Within r2SCAN meta-GGA, In5GaTe8 (space group I-4) (+1.5% uniaxial strain along [001]) is found to have a density of states within about 0.4 eV of the Fermi level of 0.293 states/eV per atom, an energy relative to the unstrained cell of 0.653 meV/atom and a uniaxial stress, positive in tension of 0.406 GPa.